DFT results

Compound	Symmetry	Case	Functional	Total gallium spin population [electrons]	Total germanium spin population [electrons]	Total lithium spin population [electrons]	Total nitrogen spin population [electrons]
wurtzite GaN	P6₃mc	Ge_Ga–Li_Ga pair, charge 0, spin 1/2, about Cs symmetry	PBEsol on HSE06 geometries	0.00	0.00	0.02	0.98